First-principles data

DD-PBE0 on HSE06 geometries run on monoclinic HfO2 (P21/c), Sc on Hf's site next to Zr on Hf's site, charge +1, spin 1, about C1 symmetry, nucleus: Hf with 7 O at 2.04 to 2.24 Å, 2.16 Å from the atom with the most spin (remark: the isotropic part lacks core polarization) finished: ¹⁷⁷Hf Fermi contact hyperfine interaction = -8.75 MHz, ¹⁷⁷Hf anisotropic hyperfine parameter b (A∥ = a + 2b) = -0.39 MHz